Simulation summary

Q: What does ωB97M-V//ωB97X-D3(BJ) give for the gas-phase dissociative electron attachment e⁻ + GaMe2(OAc) → GaMe2 + OAc⁻ (remark: not checked against measurements)?
A: The thermochemical threshold at 0 K is 1.84 eV.

Q: What does HISS give for interstitial hydrogen in low-density amorphous InGaZnO4 (5.53 g/cm³) (168-atom sample no. 3) (remark: a learned potential made the glass; not checked against measurements)?
A: The depth of the (+1/-1) level below the conduction band edge with each charge state at its most stable site and only the hydride counted at -1 is -0.51 eV and the (+1/-1) charge transition level below the conduction band minimum, between the most stable site of each charge state is -0.31 eV.

Task: estimate the r2SCAN + defect scattering theory result for F in an interstitial position in Ru2Al3 (space group I4/mmm) (remark: not checked against measurements).
Answer: Tr(Δρ_0)/(3c) (c → 0) 41.9 μΩ cm per at.%, a-axis residual resistivity per atomic percent in the dilute limit 21.7 μΩ cm per at.% and residual resistivity increase per at.% of defects along [001], dilute limit 82.3 μΩ cm per at.%

Q: What does rev-vdW-DF2//r2SCAN+rVV10 give for the reaction IiPr → C9H15N2* + H* (by C-H scission, on the surface's metal atoms; IiPr = 1,3-diisopropylimidazol-2-ylidene) on TiN (100), bare (1.16 nm² cell) (remark: not checked against measurements)?
A: The ΔE, separated reactants → adsorbed products is -1.12 eV.

Task: estimate the ωB97M-V//ωB97X-D3(BJ) result for SiF3(OCH2CF3)⁻(g) → SiF3(g) + OCH2CF3⁻(g) (remark: not checked against measurements; the ion is at best metastable).
Answer: dissociation energy D_0 2.70 eV

Q: What does r2SCAN ΔSCF on r2SCAN+rVV10 geometries give for a C atom (bonded to 3 H and C) of intact adsorbed BuOH on clean Cu(111) surface (coverage 1.14 per nm²) (remark: not checked against measurements; the hole is probably overscreened in this small cell)?
A: The core-level C 1s binding-energy shift (relative to C bonded to 3 H and C in gaseous BuOH, after adding the adsorbate-free surface's work function) is -0.93 eV and the final-state (screening) part of the C 1s shift (relative to C bonded to 3 H and C in gaseous BuOH, after adding the adsorbate-free surface's work function) is -1.90 eV.

Task: estimate the rev-vdW-DF2//r2SCAN+rVV10 result for the reaction 1/2 H2(g) → H(surface) on Si(110), with one H on each top Si atom, after adsorbing 9.6 H per nm² (1.25 nm² cell) (remark: r2SCAN+rVV10 missed its lab check on metals; a rebuilt layer, which a real surface needn't reach).
Answer: cumulative average reaction energy up to this coverage, starting from zero 0.10 eV and avg. reaction energy, initial coverage 6.4 nm⁻², final coverage as stated 0.17 eV

Q: What does scalar-relativistic r2SCAN give for an isolated pair of neutral H and W atoms (lowest electronic state found, spin-unrestricted)?
A: The spin-squared expectation value ⟨S²⟩ at 1.3 Å is 8.76 and the spin-squared expectation value ⟨S²⟩ at 1.4 Å is 8.76.

Q: What does r2SCAN on r2SCAN+rVV10 geometries give for an O atom (in H3O4Ru; bonded to H and Ru, and to Si of the surface; O-Ru 2.14 Å, O-surface Si 1.76 Å; one of 2 alike) of reacted RuO4 (split into ORu (on C and Si) and 3 × OH (with H from the slab, on Si)) on H-terminated 4H-SiC(0001) (one H per surface Si) (coverage 1.02 per nm²) (remark: other products may be lower)?
A: The atoms-in-molecules (AIM) charge on O in the ground state is -1.40 e, the q_Bader(O) with the core hole (hole charge included) is -0.89 e, the change in adsorbate Bader electron population from the ground state to the core-hole state (overestimates electron transfer) is 0.24 and the max–min spread in initial-state O 1s chemical shifts among like atoms is 0.24 eV.

Task: estimate the optB88-vdW//rev-vdW-DF2 result for the reaction Mo(N(CH3)2)(NH3)* → Mo(HN(CH3)2)(NH2)* on Mo/N-terminated β-Mo2N(001) (remark: this method puts whole depositions too far uphill).
Answer: energy of reaction with all species adsorbed separately -0.12 eV

Q: What does ωB97X-D3(BJ) give for gaseous Si(SiH3)F2⁻ (singlet, anion of: difluoro(silyl)silicon)?
A: The Hirshfeld atomic charge of central Si is -0.10 e, the Hirshfeld group charge q(silyl) is -0.32 e and the Hirshfeld partial charge on each fluorine atom is -0.29 e.

Q: What does r2SCAN+rVV10 give for a gain peak (mostly the O-H stretch of weakly hydrogen-bonded OH bonded to Si; the higher in wavenumber of 2 such) in the infrared difference spectrum (after less before, reacting groups only, field normal to the surface, 20 cm-1 line width) of the step O-H* + HfBr4 → O-HfBr3* + HBr on (101)-oriented alpha-cristobalite SiO2 with 4.9 Q3 Si-OH surface sites per nm² (1.6 nm² cell) (remark: not checked against measurements; the product may have lower forms)?
A: The per-cell gain in infrared absorption intensity, given as that of one equally tall line is 90 km/mol.

Q: What does HSE06-D3(BJ)//r2SCAN+rVV10 give for the reaction AlH2* + F* + SiH4(g) → AlH3* + SiH3F(g) at a top Al atom (originally bonded to 4 F and 2 O) on AlOF in the amorphous phase (in a rebuilt form of the surface, 1.39 nm² cell) (remark: not checked against measurements; a state may be metastable; one site of one small amorphous model)?
A: The ΔE_rxn for the ligand-uptake step is 2.18 eV.

Task: estimate the transition-state theory on optB88-vdW//r2SCAN+rVV10 result for the reaction N-H* + SiMe2(NMe2)2 → N-SiMe2(NMe2)* + HNMe2 (SiMe2(NMe2)2 = bis(dimethylamino)dimethylsilane) on AlN(0001) with every outermost Al atom capped, 75% by NH2 and 25% by NH3 (1.00 nm² cell, gas at 10 Pa) (remark: not checked against measurements; includes a surface proton's move; the polar slab has an unscreened field).
Answer: Arrhenius activation energy for desorption of the gaseous product at 250 °C 0.50 eV and log10(k_des/s⁻¹) of the gaseous product at 250 °C 11.0

Q: What does ωB97M-V//ωB97X-D3(BJ) give for the gas-phase dissociation MgCl(NHMe)⁻ → Mg(NHMe) + Cl⁻ (remark: not checked against measurements)?
A: The dissociation energy D_0 is 1.90 eV.

Task: estimate the ωB97X-D3(BJ) result for gaseous IrCp(PH3)⁺ (doublet, cation of: (cyclopentadienyl)(phosphine)iridium).
Answer: q_Hirshfeld(Ir) 0.24 e, Hirshfeld (stockholder) charge of coordinated cyclopentadienyl 0.40 e, Hirshfeld charge on PH3 0.36 e, spin population (Hirshfeld) of the iridium atom 0.67, sum of Hirshfeld atomic spin populations over the Cp ligand 0.26 and net spin on coordinated PH₃ by Hirshfeld partitioning 0.08